Simulation summary

* SiO₂ layer on Si(001), Si dangling bond (backed by three Si, a model of the Pb1 centre) with added O near the interface, 0.7 Å into the Si from interface 2: HISS (remark: one site in one model; shallow levels aren't counted; a lower structure may be missing; the passivant also bonds to other atoms; the defect moves or rebonds away from this site; a nearby site is lower) stable charge with the Fermi level at the VBM of Si 1 e, stable charge with the Fermi level at the CBM of Si 0.00 e